First-principles data

Compound; Symmetry; Method; Result; measured
Rb2PtAs2; Cmcm; r2SCAN+rVV10; volume 30 Å³/atom; -
MnFeGe2; P21; r²SCAN; "largest atomic moment 2.97 μB; magnetisation 1.01 T; size of the spin polarisation at Fermi level 3 %; lead of parallel spins over the best other order 9 meV per magnetic atom"; -
YFeO3; No. 161; r2SCANh; net magnetic moment 0.0 μB/atom; -
Na2CeNiO4; No. 91; r2SCAN+U; bulk modulus 100 GPa; -
Ni2Te3O8; No. 1; r2SCAN+U; volume 15 Å³/atom; -
Ni14GaAs(2 0 1) slab; No. 123; r²SCAN; surface energy 2.0 J/m2; -
MgCdZn2Te4; No. 160; r2SCAN+rVV10; calculated band gap 1.4 eV; -
LuScVMoC4; P-6m2; GGA-PBEsol; formation energy -0.5 eV/atom; -
SrBr2; No. 61; r²SCAN; "density 4.03 g/cm³; energy above competing phases -830 meV/atom; cohesive energy 3.90 eV/atom"; SrBr2 (P4/n): density = 4.22 g/cm³ (288 to 298 K), cohesive energy = 271.8 kcal/mol (298 K)
Zr2Nb2C3O; No. 166; r²SCAN; bulk modulus 254 GPa; -
CaNi2O4; No. 62; r²SCAN; bulk modulus 193 GPa; -
W3Si2O12; C2/c; r2SCAN+U; "density 4.94 g/cm³; energy above competing phases 76 meV/atom"; -